Computed values

Co₈N in Fm3̄m by r²SCAN => net moment 1.47 μB per atom
SrEu₂Bi₂ in P3̄m1 by HSE06 => net moment 2.80 μB per atom
TiCrMo2C2N2 in P3m1, 1 + 1 superlattice by HSE06 => net moment 0.13 μB per atom
MnAsTe₂ in R3̄m, superlattice, 2/2 stacking by PBEsol => net moment 0.92 μB per atom
ordered MnFe₂Si₀.₅Ge₀.₅ in P4/mmm, superlattice, 2/2 stacking by PBEsol => net moment 1.43 μB per atom
AgAuCu₂Co₂Sn₂ in Pmmm, superlattice, 2/2 stacking by HISS (remark: doubtful: the cell isn't fully relaxed) => net moment 0.51 μB per atom
Ti4CrWAl4 in P4/m by r²SCAN => net moment 0.31 μB per atom
TaTiCo₂ in P4/mmm, superlattice, 1/1 stacking by WC => net moment 0.53 μB per atom